Simulation summary

Crystal	Symmetry	System	Theory	Remark	Result
gas-phase abstraction Rh(EtCp)(cod) + H → Rh(cyclo[CH2CH2CHCHCH2CHCHCH])(EtCp) + H2	-	cod: 1,5-cyclooctadiene	ωB97X-D3(BJ)	-	reaction entropy ΔSr (298 K, 1 bar) 29.5 J/(mol K); ΔZPVE from reactants to products -11.4 kJ/mol
GaN	-	defect pair of manganese on the gallium site and indium on the gallium site, charge +1, spin 3/2, about C1 symmetry, nucleus: Ga with 4 N at 1.93 to 2.01 Å, 3.18 Å from the atom with the most spin	PBEsol on HSE06 geometries	the isotropic part lacks core polarization	isotropic hyperfine parameter a(⁶⁹Ga) 17.4 MHz; b(⁶⁹Ga) (axial hf term, A∥ = a + 2b) 1.29 MHz
amorphous gallium zinc oxide with an atomic Ga:Zn ratio of 1:1	-	mean spectrum of 8 random O atoms, defect-free, quenched sample 3, 1 eV broadening, energy scale calibrated to ZnO's measured peak	LAK with a full core hole on r2SCAN geometries	not checked against measurements; a learned potential made the glass	O K-edge XAS cross section at the maximum of the sole peak 1.02 Mb
Si0.5Ge0.5(100)-(2×1), with one F on each dimer atom	-	etch step (*Ge)(*Si)(*SiF)GeF + H(g) → (*Ge)(*SiF)GeHF + *Si• (H• breaking the Ge-Si back bond, from the Ge side), at a site with one Ge that starts bonded to F at 1.75, Si at 2.40, Si at 2.47 and Ge at 2.44 Å, whose 2.40 Å bond breaks, 1.22 nm² cell	RPBE//r2SCAN+rVV10	not checked against measurements; one random arrangement of the alloy	reaction energy from separated reactants to product -0.90 eV; E(product) − E(separated reactants) at the best site found -1.00 eV
amorphous HfO2 on an amorphous In3GaZn2O8 substrate	-	O atom (bonded to 3 Hf at 2.04 to 2.15 Å; 4.3 Å into the amorphous HfO2 from the interface) in a stack	r2SCAN ΔSCF on HSE06 geometries	atoms' shifts narrowly missed their lab check; one small model of the interface	O 1s CLS vs. mean BE inside a-HfO2 0.10 eV
the reaction Ni(CH2CHCH2)2* → Ni(CH2CHCH2)(CH2CHCH)* + H* on Si-terminated NiSi2(111) precovered with 5.2 CH2CHCH2 per nm²	-	1.15 nm² cell	harmonic transition-state theory on r2SCAN+rVV10//rev-vdW-DF2	the same calculation in rev-vdW-DF2 missed its lab check on clean surfaces' barriers; the layer has a lower arrangement that the search missed; the layer rearranges into a higher form than its reference, and a lower one may exist; the search may have missed a lower arrangement of the layer; any barrier to entering the layer is left out; may be too fast, as any rise to the separated fragments isn't counted	decadic logarithm of the reactive sticking coefficient at 300 °C in the absence of blocking by the layer -14.5
the reactant complex of the gas-phase protolysis Nb(CH3O)5 + HCOOH → Nb(CH3O)4(HCOO) + CH3OH	-	singlet	ωB97X-D3(BJ)	-	entropy change from the isolated reactants at 298 K and 1 bar -163.0 J/(mol K); net Hirshfeld charge on the first reactant moiety 0.11 e
thermal ALD of NiAl on Al/Ni-terminated NiAl(110) from Ni(dmap)2, then Al(CH3)3, then H2	-	doses: 10 Pa for 2 s then 100 Pa for 10 s then 100 Pa for 10 s, with 5 s purges, dmap: 1-dimethylamino-2-propoxide	a mean-field microkinetic model on RPBE//rev-vdW-DF2 (worse than guessing on published processes)	this model missed its lab check; growth from the precursor alone may be false; the model has no sink for the precursor's carbon, so any that stays limits growth; saturation is unsure, as dense layers rebuild the surface; no growth of NiAl; that may be false, as this functional puts deposition too far uphill	net Al gain per ALD cycle at a substrate temperature of 100 °C 0.00 atoms/nm²; net Ni gain per ALD cycle at a substrate temperature of 100 °C 0.00 atoms/nm²
reaction MoBr4* + Al* → MoBr3* + AlBr* on Mo(110) precovered with 14.3 Al per nm²	-	1.12 nm² cell	optB88-vdW//rev-vdW-DF2	the same calculation in rev-vdW-DF2 missed its lab check on clean surfaces' barriers; the clean surface was searched harder than the layer	transition-state destabilisation relative to the clean surface, both energies referenced to the gas (positive = less stable) 3.01 eV
monoclinic ZrO2	#14	interstitial hydrogen atom, charge +1, no free-carrier scattering, 1e20 defects/cm³, averaged over directions	HSE06 (partly with r2SCAN force constants) + T-matrix and Boltzmann transport	the same calculation in r2SCAN missed its lab check on dopants that give free carriers; the defect's scattering is probably a little low; the host's anharmonic force constants fit less well than usual	decrease in the lattice contribution to the thermal conductivity at room temperature 3.7 %; added lattice thermal resistivity Δ(1/κL) at room temperature 3.6 m K/kW
AlN	-	defect pair of zirconium on the aluminum site and germanium on the aluminum site, charge -1, spin 1/2, about Cs symmetry	r2SCAN on HSE06 geometries	-	total aluminum spin population 0.14 electrons; total germanium spin population 0.13 electrons; total nitrogen spin population 0.26 electrons; total zirconium spin population 0.47 electrons
CH2CCHC adsorbed on Al/Ru-terminated RuAl(110)	-	-	optB88-vdW//rev-vdW-DF2	the same calculation in rev-vdW-DF2 missed its lab check	ΔE_form (ref. CH4(g) and H2(g)) 4.39 eV
hexagonal TaSi2	#180	freestanding 0.66-nm-thick (0001)-oriented thin film, 3 atomic layers, 300 K, current along [10-10]	PBEsol on rescaled r2SCAN geometries	not checked against measurements	Sharvin conductance per unit width 6.50 G₀/nm; ballistic conductance per unit cross-sectional area 0.770 ×10¹⁵ S/m²; specific ballistic conductance (G/A) divided by its bulk value 2.14; conductivity normalised by its bulk value at the same constant τ 1.93
cubic CoSi2	#225	osmium diffusion by exchange with a vacancy, on Co's site, paired with a vacancy of Co, rich limits set by the pure elements or spontaneous vacancies, ignoring other compounds	PBEsol on r2SCAN geometries	the same calculation in r2SCAN missed its lab check; an upper bound; diffusion in real samples may be far faster	Co-rich activation energy for diffusion via equilibrium vacancies 4.36 eV; Si-rich activation energy for diffusion via equilibrium vacancies 2.62 eV
2H-WSe2 (space group P63/mmc) with Si replacing 2.08% of the Se atoms (6.7×10²⁰ cm⁻³)	-	bulk layered crystal, periodic array of neutral dopants, at the undoped r2SCAN+rVV10 lattice, no spin-orbit coupling	LAK on r2SCAN+rVV10 geometries	not checked against measurements	calculated centroid of the Si p-derived gap state above the VBM 0.76 eV; calculated lower bound of the Si p defect band in the gap, referenced to the VB edge 0.70 eV; calculated top of the in-gap Si p band, measured from the valence band maximum 0.89 eV; occupation of the Si p level between the VBM and CBM 0.0 %; fraction of the Si p level in the band gap residing on Si 27 %
amorphous In-Ga-Zn oxide (In:Ga:Zn = 2:3:1)	-	O atom (neighbours Ga at 1.84 Å (which has 4 O), Ga at 1.97 Å (5 O), In at 2.09 Å (6 O)), defect-free, quenched sample 8, 1 eV broadening, energy scale calibrated to ZnO's measured peak	r2SCAN with half a core hole	not checked against measurements; a learned potential made the glass	σ_peak (O K-edge absorption, 1st of 2 peaks) 1.18 Mb; O K-edge XAS intensity at the top of peak 2 of 2 (as a cross section) 1.23 Mb